{"formula": "SnH2F2", "sg": "P21", "case": "two-dimensional crystal, 1 layer", "xc": "rVV10", "thickness between the outermost atoms [Å]": 6.589}